| Crystal | Space group | System | Theory | Remark | Strontium-87 Fermi-contact hyperfine coupling [MHz] | b(⁸⁷Sr) (hyperfine convention A∥ = a + 2b) [MHz] |
|---|---|---|---|---|---|---|
| o-HfO2 | Pca2_1 | Sr_Hf–Y_Hf complex, charge 0, spin 1/2, about C1 symmetry, nucleus: Sr with 8 O at 2.33 to 2.86 Å, part of the defect, 2.47 Å from the atom with the most spin | r2SCAN on HSE06 geometries | a lower, rearranged state exists; the electron may be partly the host's own; the isotropic part lacks core polarization | 1.14 | -0.60 |
| A-La2O3 | - | F_O–Sr_La complex, charge +1, spin 1/2, on the O site with 6 La at a mean 2.73 Å, about C1 symmetry, nucleus: Sr with 6 O at 2.38 to 2.83 Å and 1 F at 2.82 Å, part of the defect, 2.83 Å from the atom with the most spin | PBEsol on HSE06 geometries | a lower, rearranged state exists; the isotropic part lacks core polarization | 3.20 | -0.53 |